Computed values

one Mo atom on suspended single-layer 1H-WS2 with a vacancy cluster of one W plus three nearest-neighbour S atoms, cut from the top face / r2SCAN+rVV10 (remark: this method missed its lab check; the top is a crossing of two electronic states) / energy relative to the free atom (at the transition state for passing through): -6.46 eV / energy relative to bulk Mo (at the transition state for passing through): -0.47 eV / energy relative to an adatom on the pristine sheet (at the transition state for passing through): -5.65 eV
gas-phase dissociation ZrF3(NMe2) → ZrF3 + NMe2 / ωB97M-V//ωB97X-D3(BJ) (remark: not checked against measurements) / bond dissociation energy at 0 K: 3.84 eV
monoclinic Ga2O3, S-H pair (S(O)–H(i)), charge +1, at a 3-fold site of O, C1 symmetry, local vibrational mode: the highest of 2, mainly a stretch of O-H / RPBE at r2SCAN's lattice (remark: the structure may be metastable in r2SCAN; rough, as the stretch pulls hard on its neighbours) / harmonic wavenumber: 3369 cm-1
Ni2TaAl [Fm-3m], cell and coordinates from the r²SCAN meta-GGA / LAK (remark: the lattice has imaginary phonons at 295 K in one or more functionals) / mean Fermi velocity: 4.32 ×10⁵ m/s
SiO2 on polar-face GaN, Ga atom (bonded to 3 N at 1.87 to 1.89 Å; 1.0 Å into the GaN from the interface at the Ga face (0001) of GaN) in a stack / HSE06 ΔSCF (remark: atoms' shifts narrowly missed their lab check; one small model of the interface) / core-level Ga 2p binding-energy shift (relative to the mean line inside the GaN): 0.92 eV
thermal ALD of molybdenum films on Mo(110) from MoO2Cl2, with CH3CH(CH3)OH as the second reactant, doses: 10 Pa for 2 s then 100 Pa for 10 s, with 5 s purges / a mean-field microkinetic model on rev-vdW-DF2 (worse than guessing on published processes) (remark: this model missed its lab check; saturation is unsure, as dense layers rebuild the surface; no growth of Mo, with solid MoO2 favoured; that may be false, as this functional puts deposition too far uphill) / net Mo growth per cycle (300 °C): 0.00 atoms/nm² / net Mo growth per cycle (400 °C): 0.00 atoms/nm²
gas-phase reaction PMe2(OiPr) → PMe2 + OiPr / PBE0-D3(BJ) / P-O distance to the leaving ligand in the reactant: 1.653 Å / total Wiberg-Mayer bond order to the leaving ligand: 0.82 / relaxed force constant of the bond that breaks: 398 N/m / Bader charge on the leaving ligand in the reactant: -0.77 e / electronic dissociation energy to unrelaxed fragments: 359 kJ/mol
GeH(SiH3)2-H(aq), bond at the dash intact, prior to any attack / B3LYP-D4/C-PCM / Ge-H distance (bond to the leaving group): 1.545 Å
Au6/Rh(111), lowest in energy among the flat-lying isomers / DFT (PBEsol) / shortest Au-Au distance within the cluster: 2.74 Å / shortest distance to a surface Rh atom: 2.65 Å / net Bader charge on the cluster: -0.61 e / net Hirshfeld spin moment on the cluster: 0.0 μB / adhesion energy against the free cluster frozen in this shape (positive if bound): 9.47 eV
loss of one I atom from adsorbed SiFI2 to the surface, forming SiFI* and I*, on Si-terminated WSi2(112) in the tetragonal phase / RPBE//rev-vdW-DF2 (remark: the surface itself rearranges) / activation barrier from the adsorbed reactant: 0.03 eV
gaseous SiBr(CH3)3 / PBE0-D3(BJ) / dipole moment: 2.41 D / HOMO energy: -7.91 eV / calculated HOMO-LUMO gap: 7.57 eV / zero-point energy: 294.1 kJ/mol / standard entropy at 298 K: 373 J/(mol K)
the gas-phase reaction Zn(OMe)2 + HF → ZnF(OMe) + MeOH / ωB97M-V//PBE0-D3(BJ) (remark: not checked against measurements; the saddle lies below the separated products; the reactants first form a complex; the barrier from the reactants' complex may be much higher) / activation enthalpy at 298 K (one step, from separated reactants): -50.6 kJ/mol / Gibbs energy of activation at 298 K and 1 bar (one step, from separated reactants): -9 kJ/mol / Gibbs energy of activation at 500 K and 1 bar (one step, from separated reactants): 20 kJ/mol / Gibbs energy of activation at 700 K and 1 bar (one step, from separated reactants): 50 kJ/mol
Te diffusion along the Σ9 (221)[1-10] symmetric tilt grain boundary in fcc Ag / DFT (PBEsol) (remark: the same calculation in r2SCAN missed its lab check) / segregation energy from its most stable site in bulk Ag (negative if bound): -0.34 eV
bare W(110), reaction Ru(EtCp)2 → C14H17Ru* + H* (by C-H scission; Ru(EtCp)2 = bis(ethylcyclopentadienyl)ruthenium) at a full inhibitor layer of 3-hexyne (bound by hexyne → C6H9* + ½ H2; 3.4 per nm²), less one molecule per cell,, 1.48 nm² cell, gas at 10 Pa / transition-state theory on optB88-vdW//r2SCAN+rVV10 (remark: not checked against measurements; assumes that the H is carried off; with estimated vibrations) / log10 of the net rate per site in s⁻¹, ignoring competing reactions (150 °C): 0.1 / log10 of the net rate per site in s⁻¹, ignoring competing reactions (250 °C): -0.3 / log10 of the net rate per site in s⁻¹, ignoring competing reactions (350 °C): -0.5
Si3Ge:B (P-4m2, [B] = 7.5×10²⁰ cm⁻³, 6.25% of Ge sites), ordered alloy phase, periodic dopants in the neutral charge state, undoped r2SCAN lattice vectors, spin-orbit effects omitted / TASK on r2SCAN geometries (remark: not checked against measurements) / Fermi level below the valence band edge: 0.309 eV / Fermi level below the conduction band edge: 1.075 eV
Hf3Te2 [I4/mmm], cell and coordinates from the r²SCAN meta-GGA / r2SCAN meta-GGA (remark: without dispersion, so weakly bound layers or chains may lie too far apart) / mean Fermi velocity: 5.06 ×10⁵ m/s
near-interfacial O_i defect in an a-Al2O3/a-InGaZn4O7 stack, 1.4 Å into the amorphous Al2O3 from interface 2, bonded to 2 Al + 1 In at charge +1, bonded to 2 Al + 1 In at charge -2, Fermi level at the VBM of amorphous InGaZn4O7, against O2 molecules / r2SCAN meta-GGA (remark: one site in one model; the defect moves or rebonds away from this site; its depth differs with its charge; not checked against measurements) / formation energy (charge -1): 1.79 eV / formation energy (charge -2): 2.15 eV
Nb on W's site beside N on Se's site in free-standing monolayer 2H-WSe2 / rev-vdW-DF2 (remark: a lower bound, as the guest's own compounds aren't counted; not checked against measurements) / formation energy when neutral (W-rich, with Nb from bcc Nb and N from N2 gas): -0.76 eV / formation energy when neutral (Se-rich, with Nb from bcc Nb and N from N2 gas): -1.50 eV
bare Ru(0001) versus amorphous SiO2 with 4.1 OH per nm², initial uptake of pentakis(dimethylamido)tantalum after the inhibitor (dimethylamino)trimethylsilane (100 Pa; a layer with a one-molecule gap in each cell wherever it stays), precursor at 10 Pa / transition-state theory on r2SCAN+rVV10 (no better than guessing on published processes) (remark: this method missed its lab check on sticking probabilities; first steps on ideal surfaces, not a film's selectivity; one patch of a glass that a learned potential made; the limits are for a further step that takes 1 s or no time; the slab has a lower form; this approach missed its lab check on selectivity; uptake on Ru(0001) may be too high; uptake on SiO2 may be too high) / lower limit of log10 of the uptake rate on Ru(0001) over that on SiO2 (150 °C): 8.0 / upper limit of log10 of the uptake rate on Ru(0001) over that on SiO2 (150 °C): 9.2
beta-Si3N4, C-Ge pair (C(N)–Ge(Si)), charge -1, C1 symmetry, local vibrational mode: the only one / PBEsol at r2SCAN's lattice / harmonic wavenumber: 1176 cm-1
SiH3(NEt2) adsorbed on Ir(111), with a quarter layer of O in fcc hollows (2×2), coverage 0.98 per nm², intact / r2SCAN+rVV10 (remark: at best metastable, as a reacted form is lower in r2SCAN+rVV10) / shortest bond from adsorbate H to surface Ir: 1.83 Å / largest change in C-H bond length on adsorption: 0.156 Å / largest change in C-N bond length on adsorption: -0.070 Å / largest change in Si-N bond length on adsorption: 0.036 Å
aqueous-phase reaction between CH3C(O)OOH and SiH2F(SiH3) forming CH3COOH and SiH2F(OSiH3), 1 M undissociated species in pure water, implicit solvent only / r2SCAN-D4/SMD//B3LYP-D4 (remark: checked against only a few measurements) / Gibbs energy of reaction at 25 °C: -518.0 kJ/mol
CuAl2 [I4/mcm], V_Al–Ar complex, Ar coordinated by 11 Al and 4 Cu / r2SCAN meta-GGA (remark: rough, from a coarse k-mesh) / relaxation volume: 17.1 Å³
gaseous Ti(NEt2)2⁻, anion of: bis(diethylamido)titanium / ωB97M-V//ωB97X-D3(BJ) / ground-state spin multiplicity: 2